First-principles data

We ran DFT (r2SCAN) on Cr_Ga at the As core of the 30° Shockley partial dislocation in gallium monoarsenide (GaAs) (F-43m) (Burgers vector 1/6⟨112⟩, line along ⟨110⟩, glide plane (111), core structure: glide set, with its core atoms paired along the line, one defect per 16.0 Å of line) and found that its nearest-neighbor distance of Cr in bulk, q = -1 is 2.46 Å, its Löwdin charge of Cr in the bulk, charge state -1 is 0.86 e and its Hirshfeld-projected atomic moment of chromium in the bulk for defect charge -1 is 3.57 μB.

We ran DFT (r2SCAN) on columbium carbide (NbC) (Fm-3m) and found that its bulk modulus B (uniform strain, no internal relaxation) is 312 GPa.

When interstitial molecular O<sub>2</sub> in amorphous indium zinc oxide (In:Zn = 5:1) (adjacent to a void, where the charge 0 state is a triplet O<sub>2</sub> molecule with no metal bound to either O, Fermi energy at the conduction band edge, relative to gaseous O<sub>2</sub>) is calculated with DD-PBE0 (remark: a learned potential made the glass; not checked against measurements, and a related check on crystals missed; without dispersion; one site in one model), the energy of formation for charge state 0 is 0.66 eV and the energy of formation for charge state -1 is 0.35 eV.

We ran DFT (PBEsol) on Co at the Mo(110)/TaN(0001) coincidence interface with Ta-terminated WC-type TaN (interfacial solute density of one atom per 1.05 nm², 15:14 surface cells in coincidence at 0.4°, TaN side strained by 1.4% and -0.7%) (remark: the same calculation in r2SCAN missed its lab check; an idealized interface, with no sites tried inside the TaN) and found that its Δ(2γ_int) per solute atom in the Rice-Wang model, solute on the TaN fracture surface (negative = embrittling) is -0.03 eV.

We ran rev-vdW-DF2 on an ordered monolayer of the phosphonic acid C8H19O3P (R-PO(OH)2 → RPO3H* + ½ H2, R = octyl) on bare Ir(111) (5.24 molecules per nm², 1 per cell) and found that its N<sub>gauche</sub> in the tails is 0 per cell, its average number of bonds to the surface is 2 per molecule and its average length of the bonds between the molecule's oxygen and surface iridium is 2.16 Å.

We ran rev-vdW-DF2//r2SCAN+rVV10 on the reaction O-H* + Hf(NMe2)4 → O-Hf(NMe2)3* + HNMe2 (Hf(NMe2)4 = tetrakis(dimethylamido)hafnium) at a full inhibitor layer of CF3COOH (bound by CF3COOH + OH* → C2O2F3* + H2O; 3.4 per nm²), less one molecule per cell, on amorphous SiO<sub>2</sub> with 4.1 OH/nm² (surface cell area 1.45 nm²) (remark: not checked against measurements; from a constrained structure, not a true saddle; one patch of a glass that a learned potential made; the slab has a lower form) and found that its transition-state energy relative to the separated reactants is -0.06 eV and its activation energy from the adsorbed state is 0.53 eV.

We ran DFT (r2SCAN) on wurtzite AlN containing 4.17 at.% chromium relative to total cations (zero pressure, one Al<sub>46</sub>Cr<sub>2</sub>N<sub>48</sub> SQS) and found that its ε<sub>11</sub>^S (static, ⊥ c) is 8.11 and its c-axis static dielectric constant, strain-clamped is 9.54.

We ran RPBE on a near-interfacial Si DB (back bonds to 2 O and 1 Si) in the SiO<sub>2</sub>/Si<sub>0.75</sub>Ge<sub>0.25</sub>(110) structure with Si<sub>0.75</sub>Ge<sub>0.25</sub> constrained in-plane to the Si lattice (1.4 Å into the amorphous SiO2 from interface 1, total charge 0, reaction: Si• + HCl → Si-Cl + H) (remark: one path at one site in one model; not checked against measurements) and found that its relative energy of the initial state (zero: separated neutral dangling bond and HCl gas molecule) is 1.29 eV, its transition-state energy relative to the isolated neutral dangling bond and gas-phase HCl is 1.78 eV, its FS energy referenced to the separated reactants, neutral dangling bond and gas-phase HCl is 1.43 eV and its ΔE of reaction, isolated reactants to isolated products is 1.11 eV.

When the gas-phase reaction cyclo[C(CH2CH3)CH2CH2CH2CH] → cyclo[C(CH2CH3)CHCH2CHCH] + H2 is calculated with PBE0-D3(BJ) (remark: not checked against measurements), the reaction enthalpy Δ<sub>r</sub>H at T = 298 K is 114.0 kJ mol⁻¹ and the ΔS<sub>rxn</sub> (298 K, 1 bar) is 115 J/(mol K).

When Ti_Si-V_Si pair in pentatitanium trisilicide (Ti<sub>5</sub>Si<sub>3</sub>) (P6<sub>3</sub>/mcm) is calculated with PBEsol + transition-state theory with r2SCAN vibrations (remark: the same calculation in r2SCAN missed its lab check on diffusion in compounds), the log10(D<sub>defect</sub>,c / cm² s⁻¹) at 300 °C is -21.3.

When a surface Zr atom (bonded to 6 O, and to Cl of the adsorbate; 1.3 Å below the adsorbate-free surface's top heavy atom; one of 4 alike) beside reacted Si2Cl6 (split into Cl4Si2 (on O and Zr) and 2 × Cl (on Zr)) on bare monoclinic-phase ZrO<sub>2</sub> (-111) substrate (surface coverage 0.75 nm⁻²) is calculated with PBEsol ΔSCF on r2SCAN+rVV10 geometries (remark: its lab check passed, but had no case like this; its calibration, in a metal, may not carry over; other products may be lower; less sure for a transition metal in a compound), the Zr 3d5/2 core-level binding energy (CLBE, from the surface's pre-adsorption vacuum level, aligned to one measured peak) is 186.39 eV.

We ran r2SCAN-D4//ωB97X-D3(BJ) on NbCl<sub>5</sub>(NH<sub>3</sub>)(g) dissociating to NbCl<sub>5</sub>(g) and NH<sub>3</sub>(g) (remark: not checked against measurements) and found that its bond dissociation energy D_0 is 1.04 eV.

When an O atom (bonded to 1 In, 1 Ga and 1 Zn at 1.77 to 2.09 Å) in low-density a-InGaZnO<sub>4</sub> model with ρ = 5.24 g·cm⁻³ (quenched structure 2, no defects) is calculated with r2SCAN with semicore states (remark: such values missed their lab check; a learned potential made the glass), the electric quadrupole coupling constant C_Q of the O-17 nucleus is 4.39 MHz.

We ran r2SCAN+rVV10 on rescaled PBEsol geometries on the step along [010] on the Al-ended (100) surface of NiAl (Pm-3m) (unreconstructed, one layer high, from the vicinal (201) surface with terraces 5.7 Å wide, second lowest-energy edge termination in PBEsol at midway chemical potentials, whose least coordinated atom is Al with 6 neighbours, with 0.5 more Al atoms per period than the crystal and its terraces would have) (remark: this method missed its lab check) and found that its step formation energy per period at chemical potentials midway between the elemental limits is 726 meV, its formation energy per unit length of step edge (chemical potentials centered between the pure-element bounds) is 254.0 meV/Å, its E<sub>step</sub> per period (Ni-rich, μ_Ni = μ of pure Ni) is 1070 meV and its E<sub>step</sub> per period (Al-rich, μ_Al = μ of pure Al) is 381 meV.

When the band of the symmetric N-H stretch of NH2 bonded to Si (4 modes per cell) at the reacting site before the step N-H* + HfCl4 → N-HfCl3* + HCl on Si(100)-(2×1) surface made up of H–Si–Si–NH<sub>2</sub> dimers with all NH<sub>2</sub> groups on one side of the row (1.2 nm² surface cell) is calculated with r2SCAN+rVV10, the intensity-weighted mean harmonic frequency is 3478 cm-1, the anharmonicity-corrected wavenumber (Morse model) is 3319 cm-1 and the vibrational wavenumber in the harmonic approximation with hydrogen exchanged for deuterium is 2514 cm-1.

When the reaction cyclo[CH(Si)CHCHCHCH]* → (Cp)* + Si* on Si-terminated Mo3Si(110) is calculated with harmonic transition-state theory on optB88-vdW//rev-vdW-DF2 (remark: the same calculation in rev-vdW-DF2 missed its lab check on barriers), the log10 of the rate constant of the forward reaction in s⁻¹ at 200 °C is 9.1, the log10 of the rate constant of the forward reaction in s⁻¹ at 300 °C is 9.7, the log10 of the rate constant of the forward reaction in s⁻¹ at 400 °C is 10.1 and the base-10 logarithm of the per-site reverse rate constant in s⁻¹ at 300 °C and unit coverages is 6.9.

When an N atom (bonded to 2 H and N, and to Mo of the surface; one of 2 alike) of intact adsorbed N2H4 on Mo(110), with half a layer of O in threefold hollows (2×1) (coverage 0.89 per nm²) is calculated with PBEsol ΔSCF on r2SCAN+rVV10 geometries (remark: not checked against measurements), the vacuum-referenced N 1s binding-energy shift (work function of the adsorbate-free surface added) vs. gas-phase N<sub>2</sub>H<sub>4</sub> (N bonded to 2 H and N) is 0.33 eV.

We ran hybrid DFT (HSE06) on sulfur diffusing interstitially in ordered Hf<sub>0.5</sub>Zr<sub>0.5</sub>O<sub>2</sub> (Pc) (an ordered alloy, path: the lowest for long-range travel along one line, charge +2) (remark: a rival form or path lies close; not checked against measurements) and found that its migration volume (positive if pressure raises the barrier) is 7.8 Å^3, its slope of migration energy vs. tensile biaxial strain in the (001) plane is -276 meV/% and its change in migration barrier per unit tensile strain, uniaxial stress along [100] is -139 meV/%.

We ran hybrid DFT (HSE06) on vacant O site near the boundary between non-crystalline HfO<sub>2</sub> and non-crystalline InGaZn<sub>4</sub>O<sub>7</sub> (d<sub>int</sub> = 0.2 Å (in a-HfO<sub>2</sub>, from interface #1)) (remark: one site in one model; shallow levels aren't counted; the defect moves or rebonds away from this site; a lower structure may be missing) and found that its thermodynamically stable charge state for all Fermi levels in the gap of amorphous InGaZn<sub>4</sub>O<sub>7</sub> is 2 e.

We ran RPBE//PBE0-D3(BJ) on the gas-phase reaction Mo2O4Cl4 → 2 MoO2Cl2 (remark: not checked against measurements) and found that its ΔH<sub>diss</sub> at 298 K is -19.4 kJ mol⁻¹.

When the surface reaction CH<sub>3</sub>NH<sub>2</sub>_ads → CH<sub>3</sub>_ads + NH<sub>2</sub>_ads over Ru(10-15) is calculated with rev-vdW-DF2 (remark: this method missed its lab check), the activation energy (E<sub>a</sub>) relative to the adsorbed reactant state is 1.68 eV and the TS energy vs. gas-phase reactant is 0.13 eV.

When an AB-type thermal ALD process (A = Rh(CH<sub>2</sub>CHCH<sub>2</sub>)<sub>3</sub>, B = SiH<sub>4</sub>) for RhSi on Si-terminated RhSi(011) in the MnP structure (lattice constants b < a < c) (doses: 10 Pa for 2 s then 100 Pa for 10 s, with 5 s purges) is calculated with a mean-field microkinetic model on rev-vdW-DF2 (worse than guessing on published processes) (remark: this model missed its lab check; growth from the precursor alone may be false; the precursor already loosens a ligand as it lands; the model has no sink for the precursor's carbon, so any that stays limits growth; rests on which adsorbates are assumed to crowd each other; the precursor may go on decomposing, so the real window may end far lower; the film may be impure), the lowest deposition temperature within the ALD window, scanned from 50 to 400 °C is 200 °C.

When a Ga atom (bonded to 5 O; 3.62 Å from the defect) at an O vacancy (charge +2; the missing O was bonded to 1 In and 2 Ga; nearest metals Ga at 1.9 Å, In at 2.5 Å, Ga at 2.7 Å, In at 3.4 Å and Ga at 3.5 Å) in amorphous In-Ga oxide (In:Ga = 1:1) is calculated with LAK on r2SCAN geometries (remark: such values missed their lab check; a learned potential made the glass; includes a lasting rearrangement of the glass; the sign means little, as η is near 1), the quadrupole interaction constant C_Q of the ⁷¹Ga nucleus is -12.5 MHz.

When gaseous AcOtBu (name: tert-butyl acetate) is calculated with ωB97M-V//ωB97X-D3(BJ) (remark: the ion is at best metastable), the C 2p component of the MO hosting the attached electron after dissociation of the anion is 72 %, the H 1s component of the MO hosting the attached electron after dissociation of the anion is 22 % and the r.m.s. radius of the captured electron's orbital in the anion after dissociation is 1.7 Å.

We ran RPBE on Zn at the fcc Cu Σ17(410)[001] symmetric tilt grain boundary (one impurity atom per 0.79 nm²) (remark: the same calculation in r2SCAN missed its lab check) and found that its segregation energy at the preferred site with respect to the substitutional position in bulk Cu (negative = exothermic) is -0.18 eV.

When a SrTiO<sub>3</sub>-based perovskite alloy with 1 Y on the Ti sublattice and 1 F on the O sublattice per 8 formula units (most favorable arrangement found, cell and ions relaxed, space group P1, pseudo-cubic axes with a ≤ b ≤ c, monodomain fixed-strain response at 0 K) is calculated with DFT (LDA) (remark: the same calculation in r2SCAN+rVV10 missed its lab check; the field probably drives it into or near another form; the cell is polar, so this may be a frozen ferroelectric's response; omits the quantum motion that keeps real SrTiO3 non-polar), the a-axis large-signal dielectric constant κ for a ±1 MV/cm field swing is 170, the ΔP<sub>a</sub> at E = 1 MV/cm (stiffer polarity) is 5.42 μC/cm², the stored energy density at 1 MV/cm along a (stiffer field polarity) is 2.53 J/cm³, the field-induced polarization along a at 1 MV/cm (softer sense) is 24.52 μC/cm² and the energy storage density (ESD) at 1 MV/cm in the softer of the ±a directions is 13.17 J/cm³.

When the reaction EtSH → SH* + C2H5* (EtSH = ethanethiol) on bare TiN(100) surface (1.16 nm² supercell, gas pressure 10 Pa) is calculated with transition-state theory on optB88-vdW//r2SCAN+rVV10 (remark: r2SCAN+rVV10 missed its lab check on sticking probabilities; a lower path may exist; the product can fall back, so it assumes a further step that takes 1 s; with estimated vibrations), the log10 of the net rate per site in s⁻¹ at 150 °C, ignoring competing reactions is -0.6, the log10 of the net rate per site in s⁻¹ at 250 °C, ignoring competing reactions is -0.8, the log10 of the net rate per site in s⁻¹ at 350 °C, ignoring competing reactions is -2.6 and the log10 of the net rate per site in s⁻¹ at 450 °C, ignoring competing reactions is -3.9.

When Zn-Hf co-doped wurtzite AlN with 16.7% Zn and 16.7% Hf on the cation sites ((0001) layer biaxially strained by -1%, one Al<sub>32</sub>Zn<sub>8</sub>Hf<sub>8</sub>N<sub>48</sub> quasirandom cell, no configurational averaging) is calculated with DFT (LDA) (remark: the same calculation in r2SCAN+rVV10 missed its lab check), the thickness-extensional coupling factor squared, k_t² is 11.4 %.

We ran RPBE on BaAg5 (P6/mmm) (remark: not checked against measurements) and found that its electron-phonon mass enhancement parameter λ is 0.478, its transport electron-phonon coupling constant λ<sub>tr</sub> along a is 0.518, its transport EPC constant λ<sub>tr</sub> (c axis) is 0.525 and its logarithmically averaged phonon energy ħω_log is 7.07 meV.

We ran DFT (PBEsol) on Mg-Ta co-doped wurtzite AlN with 16.7% Mg and 8.33% Ta on the cation sites ((0001) layer biaxially strained by -1%, one Al<sub>36</sub>Mg<sub>8</sub>Ta<sub>4</sub>N<sub>48</sub> quasirandom cell, no configurational averaging) (remark: not checked against measurements) and found that its ε<sub>11</sub>^S (static, ⊥ c) is 8.93 and its c-axis static dielectric constant, strain-clamped is 10.79.

We ran DFT (r2SCAN) on argon in an interstitial position in cubic yttrium sesquioxide (remark: this charge state isn't settled) and found that its Bader charge of the Ar atom in charge state -1 is -0.06 e and its Bader charge of the Ar atom in charge state -2 is -0.06 e.

When layered hexagonal GaN doped with 4.17 cat% In, held flat (zero pressure, one Ga<sub>46</sub>In<sub>2</sub>N<sub>48</sub> SQS) is calculated with DFT (LDA) (remark: not checked against measurements), the total energy difference with respect to the wurtzite phase is 480.6 meV per formula unit.